DFT results

| formula | symmetry | case | method | computed largest gap near EF [eV] | computed gap between the highest occupied and lowest unoccupied levels [eV] |
|---|---|---|---|---|---|
| Ga2TiO5 | C2/c | neutral Ga vacancy, 32-atom cell | DFT (PBE) | 1.923 | 0.000 |